Ti(NO3)4 (P21/c)
functional: the static χ⁽²⁾, static, by perturbation theory
largest static nonlinear optical coefficient d for parallel polarisations: 0.00 pm/V
static powder d_eff: 0.00 pm/V

Sr3Y4O9 (R32)
functional: r²SCAN, static, by perturbation theory
largest static nonlinear optical coefficient d for parallel polarisations: 1.18 pm/V
static powder d_eff: 0.814 pm/V

Sm3GaO6 (Cmc21)
functional: r²SCAN, static, by perturbation theory
largest static nonlinear optical coefficient d for parallel polarisations: 2.18 pm/V
static powder d_eff: 1.29 pm/V

P4Se5 (P21)
functional: r²SCAN, static, by perturbation theory
largest static nonlinear optical coefficient d for parallel polarisations: 38.70 pm/V
static powder d_eff: 28.87 pm/V

chalcopyrite InGaP2 (I-42d)
functional: r²SCAN, static, by perturbation theory
largest static nonlinear optical coefficient d for parallel polarisations: 64.26 pm/V
static powder d_eff: 47.03 pm/V

smirnite (Bi2O2(TeO3))
functional: r²SCAN, static, by perturbation theory
largest static nonlinear optical coefficient d for parallel polarisations: 6.26 pm/V
static powder d_eff: 3.83 pm/V

BeGeAs2 (I-42d)
functional: r²SCAN, static, by perturbation theory
largest static nonlinear optical coefficient d for parallel polarisations: 59.30 pm/V
static powder d_eff: 43.40 pm/V

Ca3Sc4O9 (R32)
functional: r²SCAN, static, by perturbation theory
largest static nonlinear optical coefficient d for parallel polarisations: 2.01 pm/V
static powder d_eff: 1.388 pm/V

RbLaSi(CN2)4 (I-4)
functional: r²SCAN, static, by perturbation theory
largest static nonlinear optical coefficient d for parallel polarisations: 0.65 pm/V
static powder d_eff: 0.477 pm/V

hexagonal rubidium hexafluorogermanate (P63mc)
functional: r²SCAN, static, by perturbation theory
largest static nonlinear optical coefficient d for parallel polarisations: 0.07 pm/V
static powder d_eff: 0.0575 pm/V

Sn4SiSe6 (Cc)
functional: r²SCAN, static, by perturbation theory
largest static nonlinear optical coefficient d for parallel polarisations: 49.46 pm/V
static powder d_eff: 28.65 pm/V

C-type gallium metaphosphate
functional: r²SCAN, static, by perturbation theory
largest static nonlinear optical coefficient d for parallel polarisations: 0.21 pm/V
static powder d_eff: 0.144 pm/V

Rb2AgTbCl6 (Fm-3m)
functional: the static χ⁽²⁾, static, by perturbation theory
largest static nonlinear optical coefficient d for parallel polarisations: 0.00 pm/V
static powder d_eff: 0.00 pm/V

AsI7 (P-421m)
functional: r²SCAN, static, by perturbation theory
largest static nonlinear optical coefficient d for parallel polarisations: 143.36 pm/V
static powder d_eff: 104.93 pm/V

Er4O4S3 (Amm2)
functional: r²SCAN, static, by perturbation theory
largest static nonlinear optical coefficient d for parallel polarisations: 10.01 pm/V
static powder d_eff: 5.69 pm/V

Cu2WTe4 (I-42m)
functional: r²SCAN, static, by perturbation theory
largest static nonlinear optical coefficient d for parallel polarisations: 153.78 pm/V
static powder d_eff: 112.55 pm/V